TaTi5O12 (space group C2/m), neutral O vacancy defect (Vac_O) (site 2 of 5), 36-atom simulation cell
functional: GFN1-xTB (tight binding)
density of states within about 0.4 eV of the Fermi energy: 0.982 states/eV per atom

ScCuOS(11-20) slab (space group R-3m), 9.0 Å slab
functional: PBEsol
surface energy γ: 0.88 J/m^2

Rh3Sn(1 0 0) slab (space group I4/mmm), 7.9 Å slab
functional: SCAN+rVV10
density of states within about 0.2 eV of the Fermi energy: 0.905 states/eV per atom

Sc3Pd2Al2Ga2 (space group Pm)
functional: PBEsol
remark: doubtful: the cell and its end members may not have kept one structure
mixing enthalpy with respect to P-6 Sc3Pd2Ga4 and P-6 Sc3Pd2Al4: -23.89 meV atom⁻¹

Sc2RhGa8 (space group P4/mmm), neutral Ga vacancy defect (Vac_Ga) (site 1 of 3), 33-atom host supercell, chemical potentials taken from the elemental phases
functional: r²SCAN+D3(BJ)-ATM
formation energy: 0.76 eV

NbRh2Al3(1 1 0) slab (space group P4/mmm), 8.3 Å slab
functional: MS-PBEl
density of states within about 0.2 eV of the Fermi energy: 0.625 states/eV per atom

Ag2Au3In (space group C2)
functional: PBEsol
formation energy from the elements: -0.11 eV atom⁻¹

MoPt2 (space group C2/m)
functional: TPSS
density of states within about 0.4 eV of the Fermi energy: 0.599 states/eV per atom

Sc3Au2Ga4 (space group C2/m), (001) surface, 7.3 Å film
functional: HSE12s
density of states within about 0.2 eV of the Fermi energy: 0.441 states/eV per atom

platinum pernitride (space group Pa-3), Pb-for-Pt substitution (Pb_Pt), 1 of 16 replaced
functional: HSE06
remark: doubtful: it includes the strain energy of another functional's geometry
ΔE_sub: 3.36 eV

MgS (space group P42/mnm), (100) surface, 10.2 Å film
functional: revTPSS
calculated VBM–CBM gap: 3.75 eV

ReSTe (space group P-1)
functional: PET-MAD-S 1.6+D3(BJ) (machine-learned potential)
formation energy from the elements: -0.43 eV atom⁻¹

Hf3P (space group Cmcm)
functional: SOGGA
remark: doubtful: it includes the strain energy of another functional's geometry
formation energy from the elements: -0.85 eV atom⁻¹

WTi2VC4(0 1 0) slab (space group C2/m), 6.0 Å slab
functional: HSEsol
density of states within about 0.2 eV of the Fermi energy: 0.394 states/eV per atom

Ni5GaAs (space group P4/mmm), Co-for-As substitution (Co_As), 1 of 4 replaced
functional: HISS
remark: doubtful: the cell isn't fully relaxed
density of states within about 0.4 eV of the Fermi energy: 0.245 states/eV per atom
spin polarization around the Fermi energy: -6.45 %
total spin magnetic moment of the cell: 8.336 μ_B
maximum atom-resolved spin moment: 2.010 μ_B

W2Mo3S9Se (space group Cm), nanosheet, 1-layer-thick film
functional: HISS+SOC
calculated VBM–CBM gap: 2.01 eV